Calculated properties

Formula; Space group; Case; Method; Electronic density of states near the Fermi level (within about 0.2 eV) [states/eV per atom]
KMo2AgC2; P-6m2; (11-20) surface, 4.7 Å film; DFT-PBEsol; 0.459
(10-10) alpha-Ta2C surface; -; 13.5 Å film; DFT-PBE; 0.657
CdI2-type PtSe2; -; -; PBE+D3(BJ); 0.237
Ta2AsP; Imm2; -; DFT-PBE; 0.141